First-principles data

Within SevenNet-l3i5 (machine-learned potential), Sn3Si2Ge11 [Pm] is found to have a longitudinal speed of sound in a polycrystal of 4.247 km/s, a transverse speed of sound in a polycrystal of 2.158 km/s and an elastic Debye temperature of 244.8 K.
Ge1 N4 Sn2 [P2$_{1}$/m] was studied in DFT-PBEsol, where its longitudinal speed of sound in a polycrystal equals 5.768 km/s, its transverse speed of sound in a polycrystal equals 2.675 km/s and its elastic Debye temperature equals 362.4 K.
Within GFN1-xTB (tight binding), Al5 As5 Ga1 P1 [Pmm2] is found to have a longitudinal speed of sound in a polycrystal of 5.253 km/s, a transverse speed of sound in a polycrystal of 2.796 km/s and an elastic Debye temperature of 332.4 K.
AlGa3SbAs3 [R3m] was studied in DFT-PBEsol, where its longitudinal speed of sound in a polycrystal equals 4.821 km/s, its transverse speed of sound in a polycrystal equals 2.771 km/s and its elastic Debye temperature equals 316.8 K.
Within PET-MAD-S 1.6 (machine-learned potential), Ga1 Sb1 is found to have a longitudinal speed of sound in a polycrystal of 3.962 km/s, a transverse speed of sound in a polycrystal of 2.273 km/s and an elastic Debye temperature of 244.9 K. In experiments on Ga1 Sb1 (F-43m), the longitudinal speed of sound is 4.26 km/s (298 K), the transverse speed of sound is 2.52 km/s and the Debye temperature is 266 K (referred to 0 K).
Within PET-OMat-S (machine-learned potential), Al2 Ga1 In3 N6 [P31m] is found to have a longitudinal speed of sound in a polycrystal of 6.610 km/s, a transverse speed of sound in a polycrystal of 3.713 km/s and an elastic Debye temperature of 517.0 K.
Al1 Ga1 In1 N4 Y1 [Cm] was studied in DFT-PBEsol, where its longitudinal speed of sound in a polycrystal equals 6.244 km/s, its transverse speed of sound in a polycrystal equals 3.053 km/s and its elastic Debye temperature equals 426.8 K.
cubic Na$_{3}$SbS$_{4}$ was studied in DFT-PBE (remark: doubtful: the cell is unstable against strain in DFT), where its longitudinal speed of sound in a polycrystal equals 3.495 km/s, its transverse speed of sound in a polycrystal equals 1.818 km/s and its elastic Debye temperature equals 209.8 K.
Within GFN1-xTB (tight binding), Ge2 Si9 Sn1 [Fmm2] is found to have a longitudinal speed of sound in a polycrystal of 6.266 km/s, a transverse speed of sound in a polycrystal of 3.183 km/s and an elastic Debye temperature of 367.2 K.
Within PET-MAD-S 1.6 (machine-learned potential), ordered In$_{0.75}$Ga$_{0.25}$Sb [P$\bar{4}$3m] is found to have a longitudinal speed of sound in a polycrystal of 3.609 km/s, a transverse speed of sound in a polycrystal of 1.980 km/s and an elastic Debye temperature of 204.0 K.
Ga3Al2InN6 [P31m] was studied in DFT-r2SCAN, where its longitudinal speed of sound in a polycrystal equals 7.800 km/s, its transverse speed of sound in a polycrystal equals 4.427 km/s and its elastic Debye temperature equals 646.8 K.
Within DFT (LDA), cubic antiperovskite Ca$_{3}$SiO (remark: doubtful) is found to have a longitudinal speed of sound in a polycrystal of 7.291 km/s, a transverse speed of sound in a polycrystal of 4.521 km/s and an elastic Debye temperature of 550.9 K.
In6AsP2Sb3 [P31m] was studied in PET-OMAD-S (machine-learned potential), where its longitudinal speed of sound in a polycrystal equals 3.757 km/s, its transverse speed of sound in a polycrystal equals 1.975 km/s and its elastic Debye temperature equals 210.9 K.
Sc2AlInO6 [R3] was studied in DFT-PBEsol, where its longitudinal speed of sound in a polycrystal equals 7.793 km/s, its transverse speed of sound in a polycrystal equals 4.073 km/s and its elastic Debye temperature equals 608.8 K.
Ba2 O6 Sn1 Zr1 [Fm$\bar{3}$m] was studied in DFT-PBE, where its longitudinal speed of sound in a polycrystal equals 6.354 km/s, its transverse speed of sound in a polycrystal equals 3.749 km/s and its elastic Debye temperature equals 501.4 K.
Al2 As3 Ga2 Sb1 [Cmm2] was studied in GFN1-xTB (tight binding), where its longitudinal speed of sound in a polycrystal equals 4.371 km/s, its transverse speed of sound in a polycrystal equals 2.164 km/s and its elastic Debye temperature equals 250.9 K.